{"formula": "amorphous In-Ga mixed oxide with a molar In-to-Ga ratio of 1:5", "case": "O atom (bonded to 3 Ga; 3.14 Å from the defect) at an O vacancy with one H 4.1 Å away (charge +1; as H on metal; the missing O was bonded to 3 Ga; the metals nearest to the vacant site are Ga at 2.2 Å, Ga at 2.6 Å, Ga at 2.9 Å, Ga at 3.1 Å and Ga at 3.1 Å)", "xc": "HSE06 on r2SCAN geometries", "remark": "such values missed their lab check; a learned potential made the glass", "quadrupole coupling C_Q of ¹⁷O [MHz]": 5.38}
{"formula": "amorphous In-Ga mixed oxide with a molar In-to-Ga ratio of 1:2", "case": "O atom (bonded to 1 In and 2 Ga; 3.28 Å from the defect) at an O vacancy holding one H (charge -1; as H on metal; the missing O was bonded to 1 In and 2 Ga; nearest metals Ga at 1.7 Å, Ga at 1.9 Å, In at 2.2 Å, In at 3.2 Å and Ga at 3.5 Å)", "xc": "HSE06 on r2SCAN geometries", "remark": "such values missed their lab check; a learned potential made the glass; the structure isn't a minimum in HSE06; metals trap two of the electrons, and in HSE06 such forms are almost never as stable as charge +1; the sign means little, as η is near 1", "quadrupole coupling C_Q of ¹⁷O [MHz]": 4.12}
{"formula": "Ga2O3 (amorphous)", "case": "O atom (bonded to 3 Ga; 3.83 Å from the defect) at interstitial H (charge -1; as H on metal; nearest metals Ga at 1.6 Å, Ga at 1.8 Å, Ga at 3.3 Å, Ga at 3.3 Å and Ga at 3.4 Å)", "xc": "r2SCAN", "remark": "such values missed their lab check; a learned potential made the glass; usually not the lowest form at this charge", "quadrupole coupling C_Q of ¹⁷O [MHz]": 4.50, "field-gradient asymmetry η": 0.54}
{"formula": "non-crystalline In–Ga–Zn oxide with [In]:[Ga]:[Zn] = 2:1:2", "case": "O atom (bonded to 1 In, 2 Ga and 1 Zn; to 1 In, 1 Ga and 2 Zn without the defect; 2.05 Å from the defect) at an O vacancy (charge +2; the missing O was bonded to 2 In, 1 Ga and 1 Zn; nearest metals Ga at 2.1 Å, Zn at 2.4 Å, In at 2.4 Å, In at 2.7 Å and Ga at 3.0 Å)", "xc": "HSE06 on r2SCAN geometries", "remark": "such values missed their lab check; a learned potential made the glass; includes a lasting rearrangement of the glass; the sign means little, as η is near 1", "quadrupole coupling C_Q of ¹⁷O [MHz]": -2.72}
{"formula": "non-crystalline In–Ga–Zn oxide with [In]:[Ga]:[Zn] = 10:1:1", "case": "O atom (bonded to 3 In and 1 Ga; 2.38 Å from the defect) at an O vacancy holding two H (charge +2; as one H on metal and a hydroxyl; the missing O was bonded to 2 In and 1 Ga; nearest metals Ga at 1.8 Å, In at 2.0 Å, In at 2.3 Å, In at 3.2 Å and In at 3.5 Å)", "xc": "LAK on r2SCAN geometries", "remark": "such values missed their lab check; a learned potential made the glass; the sign means little, as η is near 1", "quadrupole coupling C_Q of ¹⁷O [MHz]": 2.80}
{"formula": "non-crystalline In–Ga–Zn oxide with [In]:[Ga]:[Zn] = 1:1:4", "case": "O atom (bonded to 1 In, 2 Ga and 1 Zn; 3.44 Å from the defect) at interstitial H (charge +1; as a hydroxyl; nearest metals Zn at 2.4 Å, Ga at 2.4 Å, Zn at 2.6 Å, In at 2.7 Å and Ga at 2.8 Å)", "xc": "LAK on r2SCAN geometries", "remark": "such values missed their lab check; a learned potential made the glass; includes a lasting rearrangement of the glass", "quadrupole coupling C_Q of ¹⁷O [MHz]": 1.88}
{"formula": "non-crystalline In–Ga–Zn oxide with [In]:[Ga]:[Zn] = 3:2:1", "case": "O atom (bonded to 1 In and 2 Ga; 3.14 Å from the defect) at an O vacancy holding one H (charge -1; as H on metal; the missing O was bonded to 1 In, 1 Ga and 1 Zn; nearest metals Zn at 1.9 Å, Ga at 1.9 Å, In at 2.2 Å, Ga at 3.2 Å and In at 3.7 Å)", "xc": "r2SCAN", "remark": "such values missed their lab check; a learned potential made the glass; metals trap two of the electrons, and in HSE06 such forms are almost never as stable as charge +1", "quadrupole coupling C_Q of ¹⁷O [MHz]": 5.01, "field-gradient asymmetry η": 0.64}
{"formula": "amorphous In-Ga-Zn oxide (In:Ga:Zn = 4:1:1)", "case": "O atom (bonded to 2 In and 1 Ga; 2.90 Å from the defect) at an O vacancy holding one H (charge -1; as H on metal; the missing O was bonded to 3 In; nearest metals In at 1.4 Å, In at 2.2 Å, In at 2.6 Å, In at 3.6 Å and Ga at 3.8 Å)", "xc": "HSE06 on r2SCAN geometries", "remark": "such values missed their lab check; a learned potential made the glass; metals trap two of the electrons, and in HSE06 such forms are almost never as stable as charge +1; includes a lasting rearrangement of the glass", "quadrupole coupling C_Q of ¹⁷O [MHz]": 5.87}
{"formula": "amorphous Ga-Zn mixed oxide with a molar Ga-to-Zn ratio of 2:1", "case": "O atom (bonded to 2 Ga and 2 Zn at 1.86 to 2.24 Å), quenched structure 3, no defects", "xc": "HSE06 on r2SCAN geometries", "remark": "such values missed their lab check; a learned potential made the glass", "quadrupole coupling C_Q of ¹⁷O [MHz]": 3.58}
{"formula": "amorphous In-Ga mixed oxide with a molar In-to-Ga ratio of 3:1", "case": "O atom (bonded to 2 In and 2 Ga at 1.94 to 2.37 Å), quenched structure 8, no defects", "xc": "r2SCAN", "remark": "such values missed their lab check; a learned potential made the glass", "quadrupole coupling C_Q of ¹⁷O [MHz]": -3.34, "field-gradient asymmetry η": 0.52}
{"formula": "non-crystalline In–Ga–Zn oxide with [In]:[Ga]:[Zn] = 1:2:1", "case": "O atom (bonded to 1 In and 2 Ga; 3.94 Å from the defect) at an O vacancy holding one H (charge -1; as H on metal; the missing O was bonded to 1 In, 1 Ga and 1 Zn; nearest metals Zn at 1.7 Å, Ga at 1.9 Å, In at 2.6 Å, Ga at 3.0 Å and Ga at 3.4 Å)", "xc": "r2SCAN", "remark": "such values missed their lab check; a learned potential made the glass; it may ionize in a larger cell; metals trap two of the electrons, and in HSE06 such forms are almost never as stable as charge +1", "quadrupole coupling C_Q of ¹⁷O [MHz]": 5.44, "field-gradient asymmetry η": 0.48}
{"formula": "amorphous In-Ga-Zn oxide (In:Ga:Zn = 1:4:1)", "case": "O atom (bonded to 1 In and 2 Ga; 2.36 Å from the defect) at an O vacancy (charge 0; the missing O was bonded to 2 Ga and 1 Zn; nearest metals Ga at 1.5 Å, Ga at 1.6 Å, Zn at 2.7 Å, Ga at 3.0 Å and Ga at 3.5 Å)", "xc": "LAK on r2SCAN geometries", "remark": "such values missed their lab check; a learned potential made the glass", "quadrupole coupling C_Q of ¹⁷O [MHz]": 5.11}
{"formula": "amorphous Ga-Zn oxide (Ga:Zn = 1:2)", "case": "O atom (bonded to 1 Ga and 2 Zn; 3.89 Å from the defect) at interstitial H (charge -1; as a hydroxyl; nearest metals Zn at 2.5 Å, Ga at 2.5 Å, Zn at 2.6 Å, Ga at 2.7 Å and Zn at 2.8 Å)", "xc": "r2SCAN", "remark": "such values missed their lab check; a learned potential made the glass; it may ionize in a larger cell; metals trap two of the electrons, and in HSE06 such forms are almost never as stable as charge +1", "quadrupole coupling C_Q of ¹⁷O [MHz]": 5.66, "field-gradient asymmetry η": 0.36}
{"formula": "amorphous Ga-Zn oxide (Ga:Zn = 1:1)", "case": "O atom (bonded to 2 Ga and 1 Zn; 2.92 Å from the defect) at an O vacancy (charge +2; the missing O was bonded to 2 Ga and 1 Zn; nearest metals Ga at 2.0 Å, Ga at 2.4 Å, Zn at 2.7 Å, Ga at 3.5 Å and Ga at 3.7 Å)", "xc": "LAK on r2SCAN geometries", "remark": "such values missed their lab check; a learned potential made the glass", "quadrupole coupling C_Q of ¹⁷O [MHz]": 4.41}
{"formula": "non-crystalline In–Ga–Zn oxide with [In]:[Ga]:[Zn] = 5:1:6", "case": "O atom (bonded to 2 In and 3 Zn; to 2 In and 2 Zn without the defect; 3.99 Å from the defect) at an O vacancy (charge 0; the missing O was bonded to 1 In, 1 Ga and 2 Zn; nearest metals Ga at 1.4 Å, Zn at 1.6 Å, Zn at 1.7 Å, In at 2.7 Å and Zn at 3.3 Å)", "xc": "LAK on r2SCAN geometries", "remark": "such values missed their lab check; a learned potential made the glass", "quadrupole coupling C_Q of ¹⁷O [MHz]": -3.46}
{"formula": "amorphous In-Zn mixed oxide with a molar In-to-Zn ratio of 2:1", "case": "O atom (bonded to 2 In and 2 Zn at 1.97 to 2.11 Å), quenched structure 7, no defects", "xc": "HSE06 on r2SCAN geometries", "remark": "such values missed their lab check; a learned potential made the glass; the sign means little, as η is near 1", "quadrupole coupling C_Q of ¹⁷O [MHz]": -1.75}
{"formula": "amorphous In-Zn mixed oxide with a molar In-to-Zn ratio of 1:5", "case": "O atom (bonded to 2 In and 1 Zn at 1.94 to 2.25 Å), quenched structure 6, no defects", "xc": "HSE06 on r2SCAN geometries", "remark": "such values missed their lab check; a learned potential made the glass", "quadrupole coupling C_Q of ¹⁷O [MHz]": -2.71}
{"formula": "non-crystalline In–Ga–Zn oxide with [In]:[Ga]:[Zn] = 1:3:6", "case": "O atom (bonded to 1 In, 1 Ga and 2 Zn; 3.72 Å from the defect) at interstitial H (charge -1; as a hydroxyl; nearest metals Zn at 2.3 Å, Zn at 2.5 Å, Ga at 2.6 Å, Ga at 2.6 Å and Zn at 2.7 Å)", "xc": "r2SCAN", "remark": "such values missed their lab check; a learned potential made the glass; it may ionize in a larger cell; metals trap two of the electrons, and in HSE06 such forms are almost never as stable as charge +1", "quadrupole coupling C_Q of ¹⁷O [MHz]": 2.34, "field-gradient asymmetry η": 0.81}
{"formula": "non-crystalline In–Ga–Zn oxide with [In]:[Ga]:[Zn] = 1:1:2", "case": "O atom (bonded to 1 In and 3 Zn; 2.94 Å from the defect) at interstitial H (charge -1; as H on metal; nearest metals Ga at 1.7 Å, In at 1.9 Å, Zn at 2.8 Å, Zn at 2.9 Å and Zn at 3.2 Å)", "xc": "LAK on r2SCAN geometries", "remark": "such values missed their lab check; a learned potential made the glass; usually not the lowest form at this charge", "quadrupole coupling C_Q of ¹⁷O [MHz]": 1.87}
{"formula": "amorphous In-Ga-Zn oxide (In:Ga:Zn = 3:1:1)", "case": "O atom (bonded to 1 In and 2 Ga; 2.30 Å from the defect) at interstitial H (charge -1; as a hydroxyl; nearest metals Ga at 2.5 Å, In at 2.6 Å, In at 2.6 Å, Ga at 2.6 Å and In at 3.1 Å)", "xc": "HSE06 on r2SCAN geometries", "remark": "such values missed their lab check; a learned potential made the glass; metals trap two of the electrons, and in HSE06 such forms are almost never as stable as charge +1", "quadrupole coupling C_Q of ¹⁷O [MHz]": 6.85}
{"formula": "amorphous Ga-Zn mixed oxide with a molar Ga-to-Zn ratio of 5:1", "case": "O atom (bonded to 3 Ga; 2.87 Å from the defect) at an O vacancy (charge 0; the missing O was bonded to 2 Ga and 1 Zn; nearest metals Ga at 1.6 Å, Ga at 1.6 Å, Zn at 2.3 Å, Ga at 2.9 Å and Ga at 3.2 Å)", "xc": "r2SCAN", "remark": "such values missed their lab check; a learned potential made the glass", "quadrupole coupling C_Q of ¹⁷O [MHz]": 6.18, "field-gradient asymmetry η": 0.38}
{"formula": "amorphous In-Zn mixed oxide with a molar In-to-Zn ratio of 1:2", "case": "O atom (bonded to 4 In; 3.48 Å from the defect) at an O vacancy holding two H (charge +2; as one H on metal and a hydroxyl; the missing O was bonded to 2 In and 2 Zn; nearest metals In at 2.1 Å, Zn at 2.1 Å, Zn at 2.4 Å, In at 2.8 Å and Zn at 3.0 Å)", "xc": "r2SCAN", "remark": "such values missed their lab check; a learned potential made the glass", "quadrupole coupling C_Q of ¹⁷O [MHz]": 1.98, "field-gradient asymmetry η": 0.81}
{"formula": "low-density a-InGaZnO4 (ρ = 4.75 g/cm³)", "case": "O atom (bonded to 3 In; 2.42 Å from the defect) at two interstitial H from a split H2 (charge 0; as one H on metal and a hydroxyl; the metals nearest to either H are Zn at 1.9 Å, In at 1.9 Å, Ga at 2.4 Å, In at 2.5 Å and Zn at 3.2 Å)", "xc": "HSE06 on r2SCAN geometries", "remark": "such values missed their lab check; a learned potential made the glass", "quadrupole coupling C_Q of ¹⁷O [MHz]": 5.95}
{"formula": "non-crystalline In–Ga–Zn oxide with [In]:[Ga]:[Zn] = 1:3:2", "case": "O atom (bonded to 1 In and 2 Ga; 3.86 Å from the defect) at interstitial H (charge -1; as a hydroxyl; nearest metals Zn at 2.4 Å, Zn at 2.4 Å, Zn at 2.4 Å, Ga at 2.6 Å and In at 2.7 Å)", "xc": "HSE06 on r2SCAN geometries", "remark": "such values missed their lab check; a learned potential made the glass; metals trap two of the electrons, and in HSE06 such forms are almost never as stable as charge +1; includes a lasting rearrangement of the glass", "quadrupole coupling C_Q of ¹⁷O [MHz]": 5.41}